Calculated properties

half-Heusler VFeSb
functional: r2SCAN
atomic volume: 16 Å3/atom

LiPtGa2 (space group No. 225)
functional: SCAN
density of states within about 0.2 eV of the Fermi energy: 0.237 states/eV per atom
avg. Fermi velocity vF: 10.46 10⁵ m/s